Computed values

Calculations on 2D GeSe (monolayer, SnS prototype) (+4% in-plane biaxial strain, no polar off-centering, same unit cell as the polar structure) with DFT-LDA (remark: not checked against measurements) yield a total energy minus that of the polar form of 97.10 meV per 4-atom cell. With DFT-LDA, we obtain for 2D GeS (monolayer, SnS prototype) (in a form with the polar displacement turned along the zigzag axis, on the polar form's lattice) (remark: not checked against measurements) a total energy minus that of the polar form of 73.29 meV per 4-atom cell. Calculations on 2D SnSe (monolayer, SnS prototype) (-2% in-plane biaxial strain, no polar off-centering, same unit cell as the polar structure) with HSE06 on r²SCAN+rVV10 geometries (remark: not checked against measurements) yield a total energy minus that of the polar form of 33.34 meV per 4-atom cell.